With PBEsol, at the ground state's structure, we obtain for SrLaAlGeN4 (I-4, No. 82) an estimated energy of the trivalent cerium 5d state below the bottom of the conduction band of 0.55 eV.